DFT results

Compound, Space group, System, Theory, Remark, Result
Sn5O10P2, P-1, conduction electrons, r²SCAN with spin–orbit coupling, -, highest power factor normalised by the relaxation time at 300 K 4.3 ×10¹⁰ W/(m K² s); highest power factor normalised by the relaxation time at 600 K 8.1 ×10¹⁰ W/(m K² s); highest power factor normalised by the relaxation time at 900 K 11 ×10¹⁰ W/(m K² s)
PtGeSe4, C2/m, -, r²SCAN+rVV10, -, cV(298 K) 0.242 J g⁻¹ K⁻¹
CaSbAsO6, P-31c, temperature: 600 K, DFT-r2SCAN, -, cutoff frequency for 50% of the phonon heat transport in 100 nm grains 99 1/cm; cutoff frequency for 90% of the phonon heat transport in 100 nm grains 300 1/cm
CaTiF6, Fm-3m, holes, r²SCAN with spin–orbit coupling, "The holes are so heavy that they may hop rather than move in bands, which the calculation assumes", absolute Seebeck coefficient S(T = 600 K) at doping level N = 1e+18 cm⁻³ 882 uV/K; absolute Seebeck coefficient S(T = 600 K) at doping level N = 1e+19 cm⁻³ 684 uV/K; absolute Seebeck coefficient S(T = 600 K) at doping level N = 1e+20 cm⁻³ 486 uV/K; absolute Seebeck coefficient S(T = 600 K) at doping level N = 1e+21 cm⁻³ 286 uV/K